Q: What does r2SCAN meta-GGA give for Lu2ReRu3Al2 in Pn-3m?
A: The maximum magnetic moment on an individual atom is 0.37 Bohr magnetons, the magnetization is 0.06 T, the absolute value of the spin polarization at EF is 7 % and the FM stabilisation energy against the most favourable competing order is 2 meV per magnetic atom.

Q: What does r2SCAN+U give for Lu2VMoO7 in Imma, #74 (remark: the magnetic order is undecided)?
A: The maximum magnetic moment on an individual atom is 1.11 Bohr magnetons, the magnetization is 0.27 T, the absolute value of the spin polarization at EF is 100 % and the FM stabilisation energy against the most favourable competing order is 2 meV per magnetic atom.

Q: What does DFT (PBE) give for La3Cr4O12 in Pmmm, #47?
A: The maximum magnetic moment on an individual atom is 1.60 Bohr magnetons, the magnetization is 0.00 T, the absolute value of the spin polarization at EF is 0.0 % and the FM stabilisation energy against the most favourable competing order is -73 meV per magnetic atom.

Q: What does r2SCAN+U give for FeCr2Cl6 in Pnnm?
A: The maximum magnetic moment on an individual atom is 3.57 Bohr magnetons, the magnetization is 0.23 T and the FM stabilisation energy against the most favourable competing order is -20 meV per magnetic atom.

Task: estimate the r2SCAN meta-GGA result for KBaVP2 in C2/m, #12.
Answer: maximum magnetic moment on an individual atom 1.33 Bohr magnetons and magnetization 0.00 T

Task: estimate the r2SCAN meta-GGA result for NaCuFe2S4 in Cm, #8.
Answer: maximum magnetic moment on an individual atom 3.36 Bohr magnetons, magnetization 0.00 T and FM stabilisation energy against the most favourable competing order -426.5 meV per magnetic atom

Task: estimate the r2SCAN meta-GGA result for Sc4Fe2AlSi3 in P21/m, #11.
Answer: maximum magnetic moment on an individual atom 2.33 Bohr magnetons, magnetization 0.00 T, absolute value of the spin polarization at EF 0.0 % and FM stabilisation energy against the most favourable competing order -23 meV per magnetic atom

Q: What does r2SCAN+rVV10 give for KNa2GdBr6 in P21, #4 (remark: the magnetic order is undecided)?
A: The maximum magnetic moment on an individual atom is 6.97 Bohr magnetons, the magnetization is 0.27 T and the FM stabilisation energy against the most favourable competing order is 0.0 meV per magnetic atom.

Q: What does r2SCAN meta-GGA give for YTa2Os3 in P4/mmm, #123?
A: The maximum magnetic moment on an individual atom is 0.21 Bohr magnetons, the magnetization is 0.00 T, the absolute value of the spin polarization at EF is 0.0 % and the FM stabilisation energy against the most favourable competing order is -12 meV per magnetic atom.

Task: estimate the r2SCAN+U result for Co3MnO4 in I-42m.
Answer: maximum magnetic moment on an individual atom 3.90 Bohr magnetons, magnetization 0.48 T and FM stabilisation energy against the most favourable competing order -131 meV per magnetic atom

Task: estimate the r2SCAN meta-GGA result for Ba4Ti2O7 in C2/m, #12 (remark: the magnetic order is undecided).
Answer: maximum magnetic moment on an individual atom 0.34 Bohr magnetons, magnetization 0.09 T, absolute value of the spin polarization at EF 33 % and FM stabilisation energy against the most favourable competing order 0.0 meV per magnetic atom

Q: What does r2SCAN meta-GGA give for EuP2O3N2 in C2, #5 (remark: the magnetic order is undecided)?
A: The maximum magnetic moment on an individual atom is 6.81 Bohr magnetons, the magnetization is 0.81 T and the FM stabilisation energy against the most favourable competing order is 0.0 meV per magnetic atom.

Task: estimate the r2SCAN+U result for Li2MnTiO4 in I-4m2, #119.
Answer: maximum magnetic moment on an individual atom 4.05 Bohr magnetons, magnetization 0.00 T and FM stabilisation energy against the most favourable competing order -40 meV per magnetic atom

Q: What does r2SCAN+U give for MoSbF8 in C2/m, #12?
A: The maximum magnetic moment on an individual atom is 1.58 Bohr magnetons, the magnetization is 0.00 T and the FM stabilisation energy against the most favourable competing order is -0.6 meV per magnetic atom.

Q: What does r2SCAN+U give for Li3Mn4O8 in C2/m (remark: the magnetic order is undecided)?
A: The maximum magnetic moment on an individual atom is 3.32 Bohr magnetons, the magnetization is 0.00 T and the FM stabilisation energy against the most favourable competing order is -31 meV per magnetic atom.

Q: What does DFT (PBE) give for U3Si2 in Pbam?
A: The maximum magnetic moment on an individual atom is 0.51 Bohr magnetons, the magnetization is 0.22 T, the absolute value of the spin polarization at EF is 0.0 % and the FM stabilisation energy against the most favourable competing order is 101 meV per magnetic atom.